Calculated properties

Crystal  Symmetry  Functional  Worst-axis resistivity scaling figure of merit ρ0 × λ [×10⁻¹⁶ Ω m²]
ZrTi2Ni9  R-3m  r²SCAN  62.4